DFT results

KYHf2O6 in Amm2, orthorhombic by MACE-MPA-0 (machine-learned potential) (remark: without LO-TO splitting) => highest zone-center phonon frequency 776 cm⁻¹
manganese sulfide in R-3m, rhombohedral by GGA-PBE => shear modulus (Hill average) 41.68 GPa, Young's modulus (Hill average) 106.1 GPa, elastic constant C11 136.9 GPa, elastic constant C12 46.82 GPa, elastic constant C13 52.31 GPa, elastic constant C33 125.0 GPa
PbGeSTe in R3m, rhombohedral by WC => volume 26 Å³ per atom
Ge3Si3N8 in P-6, -2% biaxial strain in the (0001) plane by PET-OMAD-S (machine-learned potential) => volume 11 Å³ per atom
Eu2Pd2In in C2/c, monoclinic by PBE+U => largest spin moment on one atom 6.750 μB
YAlB2N4 in Pm, monoclinic by GGA-PBE => volume 11 Å³ per atom
CuAl3 in Pm-3m, cubic by GGA-PBEsol => formation energy 0.0 eV per atom
Cs2Zn3GeAs4 in C222, orthorhombic by GGA-PBEsol => formation energy -0.3 eV per atom
Ag3Cu3Sn2 in Pmm2, -1% biaxial strain in the (001) plane by DFT-LDA => density of states within about 0.2 eV of the Fermi level 0.276 states/eV per atom, energy relative to the unstrained cell 0.913 meV/atom, mean in-plane stress, positive in tension -0.745 GPa
NaBiNb2O6 in P4mm by MACE-MPA-0 (machine-learned potential) => elastic constant C11 183.9 GPa, elastic constant C12 107.2 GPa, elastic constant C13 84.89 GPa, elastic constant C33 230.6 GPa, elastic constant C44 24.05 GPa
In2GaAlS6 in P-6m2, hexagonal, at 2 GPa by LAK (remark: doubtful) => hole mass (harmonic mean over directions) 1.158 m_e
AlGaP2Se8 in C2, monoclinic by GGA-PBEsol => mean distance from the Se site to its first shell of neighbours 2.234 Å